Calculations on Cr at the (11-24)[1-100] symmetric tilt grain boundary in hcp Ru (most stable site, one solute atom per 0.65 nm²) with r²SCAN yield a closest Cr-Ru separation at the solute atom of 2.26 angstrom, a QTAIM charge of the Cr solute of 0.81 e, a magnetic moment of the Cr solute (Hirshfeld) of 1.34 Bohr magnetons and a Voronoi atomic volume of segregated Cr of 13.5 Å^3.